With DFT (PBEsol), we obtain for neutral interstitial O (Oᵢ) in Sc₂MgGeO₆ (space group R3) (40-atom host supercell, chemical potentials taken from the elemental phases) a formation energy E_f of 1.65 eV.
Calculations on Sc at the Sn position (ScSn) in zeta′-SnAu₅ (substitution level 1/4) with r2SCAN+SOC (remark: doubtful) yield a substitution energy E_sub of -2.61 eV.